r²SCAN predicts that CaRhAs2 (Cmcm) has a ρ of 6.07 g cm⁻³, a decomposition energy ΔE_d (compound minus competing phases) of 92 meV per atom, an energy of cohesion of 4.16 eV atom⁻¹ and an electronic density of states at the Fermi level N(E_F) of 0.35 per eV per atom.
r²SCAN predicts that Y2C electride (R-3m) has a ρ of 4.53 g cm⁻³, an energy of cohesion of 5.71 eV atom⁻¹ and an electronic density of states at the Fermi level N(E_F) of 0.413 per eV per atom.
r2SCAN+D4 predicts that Nd4C2O (R-3m) has a ρ of 6.85 g cm⁻³, a decomposition energy ΔE_d (compound minus competing phases) of -13 meV per atom and an electronic density of states at the Fermi level N(E_F) of 0.35 per eV per atom.
GGA-PBEsol predicts that ZrPdAl (Amm2) has a ρ of 7.38 g cm⁻³, a decomposition energy ΔE_d (compound minus competing phases) of 66 meV per atom and an electronic density of states at the Fermi level N(E_F) of 0.90 per eV per atom.
r²SCAN predicts that Ag5In2O6 (P-31m) has a ρ of 7.81 g cm⁻³, a decomposition energy ΔE_d (compound minus competing phases) of 27 meV per atom, an energy of cohesion of 3.57 eV atom⁻¹ and an electronic density of states at the Fermi level N(E_F) of 0.45 per eV per atom.
r²SCAN predicts that Sr2Mg16In (R3m) has a ρ of 2.32 g cm⁻³, a decomposition energy ΔE_d (compound minus competing phases) of 12 meV per atom, an energy of cohesion of 1.84 eV atom⁻¹ and an electronic density of states at the Fermi level N(E_F) of 0.42 per eV per atom.
r²SCAN predicts that Zr4SiAs (P4/mcc) has a ρ of 6.61 g cm⁻³, a decomposition energy ΔE_d (compound minus competing phases) of 15 meV per atom, an energy of cohesion of 5.97 eV atom⁻¹ and an electronic density of states at the Fermi level N(E_F) of 0.33 per eV per atom.
r²SCAN predicts that NiRh4Ge2 (Pnma) has a ρ of 10.86 g cm⁻³, a decomposition energy ΔE_d (compound minus competing phases) of 71 meV per atom, an energy of cohesion of 5.21 eV atom⁻¹ and an electronic density of states at the Fermi level N(E_F) of 0.93 per eV per atom.
r²SCAN predicts that Sc4V23Ge24Sb (C2) has a ρ of 6.73 g cm⁻³, a decomposition energy ΔE_d (compound minus competing phases) of 54 meV per atom, an energy of cohesion of 4.62 eV atom⁻¹ and an electronic density of states at the Fermi level N(E_F) of 0.33 per eV per atom.
r2SCAN+rVV10 predicts that chalcopyrite AgGaS2 (I-42d) has a ρ of 4.73 g cm⁻³, a decomposition energy ΔE_d (compound minus competing phases) of -61 meV per atom and an energy of cohesion of 3.71 eV atom⁻¹. As measured, it has a density of 4.72 g/cm³ (chalcopyrite, X-ray).
r²SCAN gives Sm2CuIn3 (P3m1) a ρ of 7.96 g cm⁻³, a decomposition energy ΔE_d (compound minus competing phases) of 4 meV per atom and an electronic density of states at the Fermi level N(E_F) of 0.14 per eV per atom.
r2SCAN+rVV10 predicts that NaGaGeS4 (P2_1/c) has a ρ of 2.87 g cm⁻³, a decomposition energy ΔE_d (compound minus competing phases) of 28 meV per atom and an energy of cohesion of 3.75 eV atom⁻¹.